Formula, Space group, Theory, Result
Ga2VO4, "Imma, No. 74", r2SCAN+U, u_rms(Ga) along a at 298 K 0.064 angstrom; rms displacement of Ga along the b axis at 298 K 0.061 angstrom; 298 K rms displacement ⟨u_c²⟩^(1/2) of gallium atoms 0.059 angstrom; u_rms(V) along a at 298 K 0.064 angstrom; rms displacement of V along the b axis at 298 K 0.058 angstrom; 298 K rms displacement ⟨u_c²⟩^(1/2) of vanadium atoms 0.057 angstrom
KNO3 phase IV, -, r2SCAN meta-GGA, u_rms(K) along a at 298 K 0.178 angstrom; rms displacement of K along the b axis at 298 K 0.167 angstrom; 298 K rms displacement ⟨u_c²⟩^(1/2) of potassium atoms 0.166 angstrom; u_rms(N) along a at 298 K 0.161 angstrom; rms displacement of N along the b axis at 298 K 0.166 angstrom; 298 K rms displacement ⟨u_c²⟩^(1/2) of nitrogen atoms 0.143 angstrom
CoNi7, "P-6m2, No. 187", r2SCAN meta-GGA, 298 K rms displacement ⟨u_c²⟩^(1/2) of cobalt atoms 0.069 angstrom; √⟨u_⊥c²⟩ of Co at 298 K 0.069 angstrom; 298 K rms displacement ⟨u_c²⟩^(1/2) of nickel atoms 0.069 angstrom; √⟨u_⊥c²⟩ of Ni at 298 K 0.072 angstrom
ordered K3OI0.5Br0.5, "P4/mmm, No. 123", r2SCAN+rVV10, 298 K rms displacement ⟨u_c²⟩^(1/2) of potassium atoms 0.182 angstrom; √⟨u_⊥c²⟩ of K at 298 K 0.183 angstrom; 298 K rms displacement ⟨u_c²⟩^(1/2) of oxygen atoms 0.116 angstrom; √⟨u_⊥c²⟩ of O at 298 K 0.116 angstrom; 298 K rms displacement ⟨u_c²⟩^(1/2) of iodine atoms 0.150 angstrom; √⟨u_⊥c²⟩ of I at 298 K 0.145 angstrom
Ti5Ge4, "Pnma, No. 62", r2SCAN meta-GGA, u_rms(Ti) along a at 298 K 0.070 angstrom; rms displacement of Ti along the b axis at 298 K 0.069 angstrom; 298 K rms displacement ⟨u_c²⟩^(1/2) of titanium atoms 0.068 angstrom; u_rms(Ge) along a at 298 K 0.069 angstrom; rms displacement of Ge along the b axis at 298 K 0.069 angstrom; 298 K rms displacement ⟨u_c²⟩^(1/2) of germanium atoms 0.067 angstrom
MgNiP2O7, "P-1, No. 2", r2SCAN+U, u_rms(Mg) along a at 298 K 0.076 angstrom; rms displacement of Mg along the b axis at 298 K 0.070 angstrom; 298 K rms displacement ⟨u_c²⟩^(1/2) of magnesium atoms 0.080 angstrom; u_rms(Ni) along a at 298 K 0.074 angstrom; rms displacement of Ni along the b axis at 298 K 0.069 angstrom; 298 K rms displacement ⟨u_c²⟩^(1/2) of nickel atoms 0.084 angstrom
PdPtF6, "P2_1/c, No. 14", r2SCAN meta-GGA, u_rms(Pd) along a at 298 K 0.094 angstrom; rms displacement of Pd along the b axis at 298 K 0.092 angstrom; 298 K rms displacement ⟨u_c²⟩^(1/2) of palladium atoms 0.098 angstrom; u_rms(Pt) along a at 298 K 0.088 angstrom; rms displacement of Pt along the b axis at 298 K 0.086 angstrom; 298 K rms displacement ⟨u_c²⟩^(1/2) of platinum atoms 0.090 angstrom
Rb2Al2Sb2O7, P-3m1, r2SCAN meta-GGA, 298 K rms displacement ⟨u_c²⟩^(1/2) of oxygen atoms 0.130 angstrom; √⟨u_⊥c²⟩ of O at 298 K 0.115 angstrom
Ba2PbO3, "P-1, No. 2", r2SCAN meta-GGA, u_rms(Ba) along a at 298 K 0.119 angstrom; rms displacement of Ba along the b axis at 298 K 0.104 angstrom; 298 K rms displacement ⟨u_c²⟩^(1/2) of barium atoms 0.100 angstrom; u_rms(Pb) along a at 298 K 0.103 angstrom; rms displacement of Pb along the b axis at 298 K 0.111 angstrom; 298 K rms displacement ⟨u_c²⟩^(1/2) of lead atoms 0.102 angstrom
SmRh4B4, "P4_2/nmc, No. 137", r2SCAN meta-GGA, 298 K rms displacement ⟨u_c²⟩^(1/2) of samarium atoms 0.063 angstrom; √⟨u_⊥c²⟩ of Sm at 298 K 0.071 angstrom; 298 K rms displacement ⟨u_c²⟩^(1/2) of rhodium atoms 0.067 angstrom; √⟨u_⊥c²⟩ of Rh at 298 K 0.066 angstrom; 298 K rms displacement ⟨u_c²⟩^(1/2) of boron atoms 0.084 angstrom; √⟨u_⊥c²⟩ of B at 298 K 0.080 angstrom
La2O2(SO4), "C2/c, No. 15", r2SCAN meta-GGA, u_rms(O) along a at 298 K 0.106 angstrom; rms displacement of O along the b axis at 298 K 0.104 angstrom; 298 K rms displacement ⟨u_c²⟩^(1/2) of oxygen atoms 0.099 angstrom
Y6CrSi2S14, "P1, No. 1", r2SCAN meta-GGA, u_rms(Si) along a at 298 K 0.072 angstrom; rms displacement of Si along the b axis at 298 K 0.083 angstrom; 298 K rms displacement ⟨u_c²⟩^(1/2) of silicon atoms 0.084 angstrom; u_rms(S) along a at 298 K 0.090 angstrom; rms displacement of S along the b axis at 298 K 0.087 angstrom; 298 K rms displacement ⟨u_c²⟩^(1/2) of sulfur atoms 0.088 angstrom
CaZn2Si2O7·H2O, Aea2, r2SCAN meta-GGA, u_rms(O) along a at 298 K 0.101 angstrom; rms displacement of O along the b axis at 298 K 0.100 angstrom; 298 K rms displacement ⟨u_c²⟩^(1/2) of oxygen atoms 0.093 angstrom
Ba2Ca2SbAsO, "I4mm, No. 107", r2SCAN+rVV10, 298 K rms displacement ⟨u_c²⟩^(1/2) of barium atoms 0.109 angstrom; √⟨u_⊥c²⟩ of Ba at 298 K 0.101 angstrom; 298 K rms displacement ⟨u_c²⟩^(1/2) of calcium atoms 0.102 angstrom; √⟨u_⊥c²⟩ of Ca at 298 K 0.091 angstrom; 298 K rms displacement ⟨u_c²⟩^(1/2) of antimony atoms 0.092 angstrom; √⟨u_⊥c²⟩ of Sb at 298 K 0.089 angstrom
CaTi2O4, "Cmcm, No. 63", r2SCAN+U, u_rms(O) along a at 298 K 0.070 angstrom; rms displacement of O along the b axis at 298 K 0.071 angstrom; 298 K rms displacement ⟨u_c²⟩^(1/2) of oxygen atoms 0.072 angstrom
CrPSe3S, "C2/m, No. 12", r2SCAN+rVV10, u_rms(Cr) along a at 298 K 0.080 angstrom; rms displacement of Cr along the b axis at 298 K 0.091 angstrom; 298 K rms displacement ⟨u_c²⟩^(1/2) of chromium atoms 0.111 angstrom; u_rms(P) along a at 298 K 0.080 angstrom; rms displacement of P along the b axis at 298 K 0.099 angstrom; 298 K rms displacement ⟨u_c²⟩^(1/2) of phosphorus atoms 0.109 angstrom